Computed values

## am-In2O3, In atom (with a share of the trapped electrons; neighbours O at 2.11, 2.23, 2.23, 2.28 and 2.42 Å; nearest metal In at 3.22 Å; 1.95 Å from the defect) at an O vacancy (charge 0; the missing O was bonded to 4 In; nearest metals In at 1.8 Å, In at 1.9 Å, In at 2.2 Å, In at 2.9 Å and In at 3.5 Å)
r²SCAN results
remark: a learned potential made the glass; it may ionize in a larger cell
gain of s electrons in the atom's sphere (relative to the same atom without the defect): 0.07

## amorphous InGaZnO_x (In/Ga/Zn molar ratio 5/1/3), In atom (with a share of the trapped electrons; neighbours O at 2.15, 2.17, 2.26 and 2.60 Å; nearest metal Zn at 2.61 Å; 3.01 Å from the defect) at interstitial H (charge -1; as a hydroxyl; nearest metals Zn at 2.4 Å, Zn at 2.5 Å, In at 2.7 Å, In at 3.0 Å and Zn at 3.1 Å)
r²SCAN results
remark: a learned potential made the glass; it may ionize in a larger cell; metals trap two of the electrons, and in HSE06 such forms are almost never as stable as charge +1
gain of s electrons in the atom's sphere (relative to the same atom without the defect): 0.17